## MgBeGe2As4 in I-4
HSE06 results
ΔHf: -0.25 eV per atom

## HoHI2 in P63/mmc
r²SCAN+rVV10 results
ΔHf: -1.39 eV per atom

## Mg7Hg8ReSe8S8 in R3m
r²SCAN+rVV10 results
ΔHf: -0.69 eV per atom

## ZrRhIr2Au2 in C2/m
r2SCAN results
ΔHf: -0.47 eV per atom

## Th2Cu3Ag in P6/mmm
r2SCAN results
ΔHf: -0.14 eV per atom

## KNaAl2Te2Se2 in C2/c
r²SCAN+rVV10 results
ΔHf: -1.06 eV per atom

## Mo13Se25 in R3
r2SCAN results
ΔHf: -0.69 eV per atom

## C40 NbGe2
revTPSS results
ΔHf: -0.52 eV per atom
experiment: formation enthalpy -0.301 eV/atom (298 K)

## Nd7Pt3H in P63mc, spin polarization neglected
r2SCAN results
ΔHf: -0.80 eV per atom

## Zn2As2O7 in Fdd2
r2SCAN results
ΔHf: -1.48 eV per atom

## Sn5As6 in C2/m
r2SCAN results
ΔHf: 0.07 eV per atom

## Ni3Cr2O6 in C2/m
r²SCAN+U results
ΔHf: -1.69 eV per atom

## Lu2HfS5 in C2/m
r²SCAN+D4 results
ΔHf: -2.12 eV per atom

## PbAl2O4 in Ama2
r2SCAN results
ΔHf: -2.71 eV per atom

## Mo2N3 in Cmcm
PBEsol results
ΔHf: -0.38 eV per atom

## Cu2CdGeTe4 in I-42m
HSEsol results
ΔHf: -0.27 eV per atom